Computed values

Task: estimate the r2SCAN result for PSbSr2Zn [Cmc2_1] (at 4 gigapascals).
Answer: calculated smallest direct gap 0.536 eV

Q: What does EV93 give for Cs2F6LiRh [P-3m1] (under uniaxial strain of -1% in the [11-20] direction) (remark: doubtful)?
A: The mean electron mass is 7.46 m_e.